Calculated properties

crystal & case & method & remark & result \\
\hline
surface decomposition of SiClF2* to SiF2* + Cl* on the Si termination of CoSi2(111) & - & harmonic transition-state theory on optB88-vdW//rev-vdW-DF2 & the same calculation in rev-vdW-DF2 missed its lab check on barriers & log10 k_f(200 °C) in s⁻¹ 7.8; log10 k_f(300 °C) in s⁻¹ 8.6; log10 k_f(400 °C) in s⁻¹ 9.2; common logarithm of the rate constant of the back reaction in s⁻¹ per site, at 300 °C and unit coverages 11.4 \\
reaction Ru(EtCp)(dmpd)* → Ru(cyclo[C(CHCH3)CHCHCHCH])(dmpd)* + H* on Ru(0001) precovered with 0.6 dmpd per nm² & 1.59 nm² cell, dmpd: 2,4-dimethylpentadienyl & harmonic transition-state theory on optB88-vdW//rev-vdW-DF2 & the same calculation in rev-vdW-DF2 missed its lab check on clean surfaces' barriers; may be too fast, as any rise to the separated fragments isn't counted & log10 k_f(200 °C) in s⁻¹ 8.9; log10 k_f(300 °C) in s⁻¹ 9.6; log10 k_f(400 °C) in s⁻¹ 10.1 \\
surface step CH2CH* + O* → CH2C* + OH* on the (211) face of rhodium & - & harmonic transition-state theory on rev-vdW-DF2 & this method missed its lab check on barriers & log10 of the forward rate constant in site⁻¹ s⁻¹ at 200 °C and unit coverages 5.1; log10 of the forward rate constant in site⁻¹ s⁻¹ at 300 °C and unit coverages 6.4; log10 of the forward rate constant in site⁻¹ s⁻¹ at 400 °C and unit coverages 7.3; common logarithm of the rate constant of the back reaction in s⁻¹ per site, at 300 °C and unit coverages 1.4 \\
decomposition of chemisorbed or physisorbed CH3Cl to surface-bound CH3 and Cl on Al/Ni-terminated NiAl(110) & - & harmonic transition-state theory on RPBE//rev-vdW-DF2 & the reactant is unbound in this method, so this means little & log10 k_f(200 °C) in s⁻¹ 4.1; log10 k_f(300 °C) in s⁻¹ 5.8; log10 k_f(400 °C) in s⁻¹ 7.0 \\
reaction MoO2(acac)2* + O* → MoO2(acac)* + CH3C(O)2CHC(CH3)O* on Mo(110) & acac: acetylacetonate & harmonic transition-state theory on RPBE//rev-vdW-DF2 & the saddle has no imaginary mode on a rigid slab & log10 of the forward rate constant in site⁻¹ s⁻¹ at 200 °C and unit coverages -5.6; log10 of the forward rate constant in site⁻¹ s⁻¹ at 300 °C and unit coverages -2.4; log10 of the forward rate constant in site⁻¹ s⁻¹ at 400 °C and unit coverages -0.2; common logarithm of the rate constant of the back reaction in s⁻¹ per site, at 300 °C and unit coverages 7.8 \\
reaction Ir(EtCp)(CO)* → Ir(CO)* + (EtCp)* on Ir(111) & - & harmonic transition-state theory on r2SCAN+rVV10//rev-vdW-DF2 & the same calculation in rev-vdW-DF2 missed its lab check on barriers & log10 k_f(200 °C) in s⁻¹ 5.6; log10 k_f(300 °C) in s⁻¹ 6.7; log10 k_f(400 °C) in s⁻¹ 7.5; common logarithm of the rate constant of the back reaction in s⁻¹ per site, at 300 °C and unit coverages 9.2 \\
reaction SiCl* → Cl* + Si* on Si-terminated hexagonal MoSi2(10-11) & - & harmonic transition-state theory on RPBE//rev-vdW-DF2 & - & log10 k_f(200 °C) in s⁻¹ 4.1; log10 k_f(300 °C) in s⁻¹ 5.6; log10 k_f(400 °C) in s⁻¹ 6.6; common logarithm of the rate constant of the back reaction in s⁻¹ per site, at 300 °C and unit coverages 6.1 \\
breakdown of CH2C already adsorbed on Si-terminated Mo3Si(110) into CH2* and adsorbed C & - & harmonic transition-state theory on r2SCAN+rVV10//rev-vdW-DF2 & the same calculation in rev-vdW-DF2 missed its lab check on barriers & log10 k_f(200 °C) in s⁻¹ -5.5; log10 k_f(300 °C) in s⁻¹ -2.2; log10 k_f(400 °C) in s⁻¹ 0.1; common logarithm of the rate constant of the back reaction in s⁻¹ per site, at 300 °C and unit coverages 7.2 \\
the reaction CH3CH2CH2CH3* → CH3CH2CH2CH2* + H* on Si-terminated C49-TiSi2(021) (axes a < c < b) & - & harmonic transition-state theory on rev-vdW-DF2 & this method missed its lab check on barriers & log10 k_f(200 °C) in s⁻¹ -4.2; log10 k_f(300 °C) in s⁻¹ -1.5; log10 k_f(400 °C) in s⁻¹ 0.4; common logarithm of the rate constant of the back reaction in s⁻¹ per site, at 300 °C and unit coverages -5.1; log10 of the probability of reaction per surface impingement from the gas at 300 °C -14.1 \\
the reaction HCl* + O* → OH* + Cl* on Al-terminated γ-TiAl(110) & - & harmonic transition-state theory on RPBE//rev-vdW-DF2 & - & log10 of the forward rate constant in site⁻¹ s⁻¹ at 200 °C and unit coverages 10.1; log10 of the forward rate constant in site⁻¹ s⁻¹ at 300 °C and unit coverages 10.4; log10 of the forward rate constant in site⁻¹ s⁻¹ at 400 °C and unit coverages 10.5 \\
Co(CH2CCH2)(ads) → Co(ads) + CH2CCH2(ads) on Co(0001) & - & harmonic transition-state theory on r2SCAN+rVV10//rev-vdW-DF2 & the same calculation in rev-vdW-DF2 missed its lab check on barriers; the program warned about an electronic state & log10 k_f(200 °C) in s⁻¹ 5.4; log10 k_f(300 °C) in s⁻¹ 6.7; log10 k_f(400 °C) in s⁻¹ 7.7; common logarithm of the rate constant of the back reaction in s⁻¹ per site, at 300 °C and unit coverages 11.5 \\
reaction of PtF* with H* to form Pt* and HF* on Si-terminated PtSi(011) (cell with b < a < c) & - & harmonic transition-state theory on optB88-vdW//rev-vdW-DF2 & the same calculation in rev-vdW-DF2 missed its lab check on barriers & log10 of the forward rate constant in site⁻¹ s⁻¹ at 200 °C and unit coverages -1.1; log10 of the forward rate constant in site⁻¹ s⁻¹ at 300 °C and unit coverages 1.2; log10 of the forward rate constant in site⁻¹ s⁻¹ at 400 °C and unit coverages 2.9; common logarithm of the rate constant of the back reaction in s⁻¹ per site, at 300 °C and unit coverages 6.1 \\